Y3Au2In2 (Cmmm) by r2SCAN => principal component of the electric field gradient at the indium site -8.06 ×10²¹ V/m², ηQ(In) 0.83, magnitude of CQ(In) 150 MHz, highest In NQR frequency 23.6 MHz
C5H13NO7 (P2_1, #4) by r2SCAN+rVV10 => avg. Bader charge (C) 0.95 e, avg. Bader charge (H) 0.39 e, avg. Bader charge (O) -1.25 e, avg. Bader charge (N) -1.15 e
PdGeTeS2 (C2/m) by r2SCAN+rVV10 => shortest Ge–S distance 2.21 Å, shortest Pd–S distance 2.38 Å, shortest Pd–Te distance 2.57 Å
BaPdV2O8 (P-3, #147) by r2SCAN shifted to the HSE06 gap => no(589 nm) 2.36, c-axis refractive index at 589 nm 2.30
K2Li2TiSe4 (I-42m, #121) by HSE06 => calculated smallest direct band-gap energy Eg,dir 3.42 eV, calculated band gap including spin-orbit coupling 3.21 eV
ScNi2B2C (I4/mmm, #139) by r2SCAN => density of states at the Fermi energy 0.54 per eV per atom
C13H15N3O8 (P-1, #2) by r2SCAN+rVV10 shifted to the HSE06 gap => refractive index n (λ → ∞) 1.73, electronic part of the relative permittivity (εel) 2.99, refractive index n (λ = 589 nm) 1.77, Δn(λ → ∞) 0.374, birefringence at 589 nm 0.414, Abbe number (νd) 25
BaCuGe2 (R-3m, #166) by r2SCAN => unscreened free-electron (Drude) plasma energy 4.14 eV, lowest principal unscreened plasma frequency 3.41 eV, lowest plasmon energy 12.09 eV, αs (opaque sample) 48 %, visible transmittance T_vis at a film thickness of 10 nm 27 %, spectral extent of optical hyperbolicity 0.00 eV